Calculated properties

Within one-shot HSE06 on r²SCAN+rVV10 orbitals and geometries, an antipolar Pbca Hf0.5Zr0.5O2 (100) slab in vacuum (3 cation layers) (Miller indices referred to a 10.0 × 5.2 × 5.1 Å cell, alternating Hf and Zr planes, clean surface) (remark: not checked against measurements) is found to have a polymorph energy of the bulk from which the slab was cut, measured from the monoclinic (P21/c) bulk of 54.8 meV per cation.
Within r2SCAN, 2D GeS (monolayer, SnS prototype) (at +4% strain along the zigzag axis with the other axis held, in a form with no polar shift, on the polar form's lattice) (remark: not checked against measurements) is found to have a ΔE vs. the polar structure of 938.66 meV per 4-atom cell.
the gas-phase reaction SiH2F2 → SiHF2 + H was studied in a collision-limit estimate on ωB97M(2)//PBE0-D3(BJ) with Lindemann falloff (remark: not checked against measurements), where its log10 of the upper limit to the rate constant in s⁻¹ at 300 °C in 100 Pa of N2 equals -22.1.
A Cl atom (bonded to Zn; accepting 2 H bonds from O) of intact adsorbed ZnCl2 on a-InGaZnO4 with OH coverage of 6.9 nm⁻² (adsorbed at an areal density of 0.86/nm²) was studied in PBEsol ΔSCF on r²SCAN+rVV10 geometries (remark: its lab check passed, but had no case like this; one small patch, and a learned potential made the glass; the surface is metastable, as it has a lower form; a bond of the surface opens), where its Cl 2p3/2 XPS binding energy referred to the vacuum level of the surface before adsorption and calibrated to a single measured peak equals 203.66 eV.
Within HSE06 on r²SCAN+rVV10 geometries, polar orthorhombic ZrO2 (space group 29) with cation-site Ca at 3.12% and compensating O vacancies on 1.56% of the O sublattice ((001) film, ε_xx = ε_yy = -1%, single SQS cell (Zr31CaO63), lowest unconstrained switching pathway found, 32 f.u. switched) (remark: not checked against measurements) is found to have a polarisation switching barrier of 26.7 meV per formula unit.
Within rev-vdW-DF2 on r²SCAN+rVV10 geometries, a single Hf adatom on suspended graphene with a tetravacancy made by removing one C atom and its three neighbours, each of its 6 edge atoms terminated by one H (remark: the same calculation in r2SCAN+rVV10 missed its lab check) is found to have an energy at the top of the pass-through barrier, relative to the atom far from the sheet of -3.17 eV and an energy relative to an adatom on the pristine sheet at the transition state for passing through of -1.55 eV.
Within r²SCAN+rVV10, the etch step *Ga + *NH2 + HF(g) → *Ga-F + NH3(g) (HF turning NH2 into NH3) on GaN(0001) with NH2 (θ = 0.75) and NH3 (θ = 0.25) coadsorbed on separate surface Ga atoms (surface unit cell of 1.05 nm²) (remark: not checked against measurements; a barrierless path may exist; a higher saddle may lie on the way; the polar slab has an unscreened field; the saddle covers only a later part of the step; the saddle covers only part of the step) is found to have a transition-state energy relative to the adsorbed products of 0.37 eV.
A free-standing (111) nanofilm (thickness 0.61 nm) of CoSi2 (cobalt disilicide) in Fm-3m (6-atomic-layer slab, both surfaces Si-terminated, unrelaxed spacing of 0.77 Å to the subsurface Co layer, ordered H adlayer (8.2 atoms/nm²) on the top surface, T = 300 K, transport along [1-21]) was studied in r2SCAN (remark: not checked against measurements), where its ballistic electrical conductance per unit width with a rigid -0.2 eV shift of the Fermi level equals 5.69 G₀/nm, its ballistic electrical conductance per unit width with a rigid -0.1 eV shift of the Fermi level equals 5.01 G₀/nm, its ballistic electrical conductance per unit width with a rigid +0.1 eV shift of the Fermi level equals 3.68 G₀/nm and its ballistic electrical conductance per unit width with a rigid +0.2 eV shift of the Fermi level equals 3.75 G₀/nm.